formula  symmetry  system  method  volume [Å³/atom]
Ti$_{0.25}$Mn$_{0.75}$B  Pnma, orthorhombic  configurationally random alloy  DFT (r2SCAN)  8.8
manganese rhodium selenide MnRhSe$_2$  Pmm2, orthorhombic  -  r2SCAN+rVV10  20.6
Cu$_2$SiSe$_{0.75}$S$_{2.25}$  Cc, monoclinic  configurationally random alloy  DFT (r2SCAN)  18.2
RhSbTe4  P2/m  -  r2SCAN+rVV10  27.3
thallium bismuth mercury bromide TlBiHg$_2$Br$_8$  P-1, triclinic  -  r2SCAN+rVV10  33.7
BaAg$_2$CuV$_2$O$_8$  P-1, triclinic  -  DFT (r2SCAN)  13.7
defect spinel Zn$_2$Ti$_3$O$_8$  -  -  DFT (r2SCAN)  11.3
In$_{0.067}$B$_{0.933}$P  P6$_3$mc, hexagonal  configurationally random alloy  DFT (r2SCAN)  12.4